Simulation summary

Crystal & Space group & Method & Remark & ΔH_f [eV atom⁻¹] \\
\hline
Cd4As7P & P1 & HSE06 & - & -0.2 \\
BaCu4P2 & C2/m & MS0 & doubtful: it includes the strain energy of another functional's geometry & -0.4 \\